Computed values

[RPBE on rescaled PBEsol geometries] Pt (Fm-3m), solute Fe on the (111) surface, unreconstructed, with the B step (close-packed, with a triangular microfacet), on the vicinal (332) surface with terraces 12.8 Å wide, one Fe per 8.3 Å of step, with Fe in place of a top-layer Pt atom at the step's foot: local magnetic moment on Fe = 3.4 Bohr magnetons
[optB86b-vdW on r²SCAN geometries] ScAl (Pm-3m), Fe migration by the vacancy mechanism, on Al's site, paired with a vacancy of Al: magnetic moment of Fe at the transition state = 1.06 Bohr magnetons